Computed values

According to r2SCAN, orthorhombic WNiSi (space group Cmcm) has a volumetric mass density of 12.36 g/cm^3, an E_hull (compound itself excluded from the hull) of -76 meV per atom, an atomisation energy per atom of 6.18 eV/atom and a Fermi-level density of states of 0.42 per eV per atom.
According to PBE, tetragonal MgCuGe (space group P4/nmm) has a volumetric mass density of 5.27 g/cm^3, an E_hull (compound itself excluded from the hull) of 1 meV per atom, an atomisation energy per atom of 3.10 eV/atom and a Fermi-level density of states of 0.30 per eV per atom.